## monoclinic K₂NbO₄H (#8)
DFT (PBEsol) results
mass per unit volume: 3.71 g cm⁻³

## La3Lu (Pm-3m)
r²SCAN+rVV10 results
heat of formation: 0.03 eV/atom